Simulation summary

Compound & Space group & System & Theory & Result \\
\hline
yttrium titanium molybdenum oxide Y₂TiMoO₈ & I4̄ & electron carriers & r²SCAN + SOC & Seebeck coefficient at 900 K and a carrier concentration of 1e+18 cm⁻³ -796 μV/K; Seebeck coefficient at 900 K and a carrier concentration of 1e+19 cm⁻³ -597 μV/K; Seebeck coefficient at 900 K and a carrier concentration of 1e+20 cm⁻³ -399 μV/K; Seebeck coefficient at 900 K and a carrier concentration of 1e+21 cm⁻³ -200 μV/K \\
sodium chromium fluoride Na₂CrF₄ & P2₁/c & - & r²SCAN+U & phonon free energy at 50 K 44 meV per atom; phonon free energy at 100 K 42 meV per atom; phonon free energy at 200 K 29 meV per atom; phonon free energy at 298 K 6 meV per atom; phonon free energy at 600 K -104 meV per atom; phonon free energy at 1000 K -308 meV per atom \\